Calculated properties

Calculations on a Ga atom (bonded to 4 O; 3.68 Å from the defect) at an O vacancy with one H 4.2 Å away (charge -1; as H on metal; the missing O was bonded to 2 In and 1 Zn; the metals nearest to the vacant site are In at 1.6 Å, In at 1.8 Å, Zn at 2.2 Å, Zn at 2.6 Å and In at 3.4 Å) in low-density a-InGaZnO4 model with ρ = 5.24 g·cm⁻³ with DFT-r2SCAN (remark: such values missed their lab check; a learned potential made the glass; metals trap two of the electrons, and in HSE06 such forms are almost never as stable as charge +1; the sign means little, as η is near 1) yield a ⁷¹Ga QCC (C_Q) of -7.6 MHz and a ηQ of 0.90.
With DFT-r2SCAN, we obtain for a Ga atom (bonded to 4 O; 2.63 Å from the defect) at an O vacancy holding two H (charge +2; as one H on metal and a hydroxyl; the missing O was bonded to 1 Ga and 3 Zn; nearest metals Ga at 1.7 Å, Zn at 2.1 Å, Zn at 2.3 Å, Zn at 2.9 Å and Ga at 3.4 Å) in amorphous Ga-Zn oxide (Ga:Zn = 1:2) (remark: such values missed their lab check; a learned potential made the glass) a ⁷¹Ga QCC (C_Q) of 9.2 MHz and a ηQ of 0.67.
With LAK on r²SCAN geometries, we obtain for a Ga atom (neighbours O at 1.85, 1.86 and 1.97 Å; H at 1.52 Å; nearest metal Ga at 2.99 Å; 1.52 Å from the defect) at interstitial H (charge -1; as H on metal; nearest metals Ga at 1.5 Å, Ga at 2.6 Å, Ga at 2.7 Å, In at 2.8 Å and Ga at 3.1 Å) in non-crystalline In-Ga oxide of metal composition In:Ga = 1:5 (remark: such values missed their lab check; a learned potential made the glass; usually not the lowest form at this charge; includes a lasting rearrangement of the glass) a ⁷¹Ga QCC (C_Q) of 36.2 MHz and a ηQ of 0.82.
With HSE06 on r²SCAN geometries, we obtain for a Ga atom (bonded to 4 O; 3.64 Å from the defect) at an O vacancy (charge 0; the missing O was bonded to 3 Ga; nearest metals Ga at 1.6 Å, Ga at 1.6 Å, Ga at 2.7 Å, Ga at 3.1 Å and Ga at 3.6 Å) in non-crystalline Ga2O3 (remark: such values missed their lab check; a learned potential made the glass) a ⁷¹Ga QCC (C_Q) of 27.3 MHz.